Simulation summary

Compound	Symmetry	Case	Theory	Remark	Result
KLiZnO2	P3m1, #156	-	DFT-PBEsol	-	E_f -1.5 eV atom⁻¹
Ba3Sc2S6	I4/mmm, #139	-	PET-OMat-S (machine-learned potential)	-	Hill shear modulus 22.17 GPa; VRH Young's modulus 57.62 GPa; C11 80.57 GPa; C12 42.54 GPa; C13 26.77 GPa; C33 79.40 GPa
Sn2S3Se	P-1, #2	(100) in-plane biaxial strain of +0.8%	CHGNet 0.3.0+D3(BJ) (machine-learned potential)	-	lowest zone-center optical phonon frequency (negative if imaginary) 51.69 1/cm
LiBa4CuC2O10	I-42m, #121	-0.75% [100] uniaxial strain	PET-OMAD-S+D3(BJ) (machine-learned potential)	-	E_strain 0.307 meV/atom; axial stress under uniaxial loading (tensile positive) -0.995 GPa
CsRbH2I4	I422, #97	-	MS0	doubtful	harmonic mean of the directional hole effective masses 1.035 mₑ
CdPb3Sn2Se4Te2	C2	-	DFT-HSE06	-	E_f -0.5 eV atom⁻¹
Ta4ZrNb	P2/m, #10	-	DFT-HSE06	-	volume per atom 19 Å³ per atom
GeC	R-3m, #166	(0001) in-plane biaxial strain of -1.5%	GFN1-xTB (tight binding)	-	computed band-gap energy 1.3 eV
Pt2S3Se	Pm	-	DFT-HSE06	-	computed lowest direct bandgap 1.355 eV
Ni3Co2Cu	P-3m1, #164	-	WC	-	D(E) averaged from about 0.2 eV below to about 0.2 eV above EF 1.688 states/eV per atom; spin polarization near the Fermi level -80.63 %; largest on-site spin moment 1.786 μ_B
Cs2ZrBrCl5	Cm, #8	-	DFT-PBEsol	-	volume per atom 31 Å³ per atom
SrPdH6	R-3m, #166	-	DFT-PBEsol	-	computed lowest direct bandgap 2.295 eV